Simulation summary

r²SCAN predicts that Fe4AlGe [P3m1, no. 156] has a net magnetic moment μ of 1.57 μB/atom.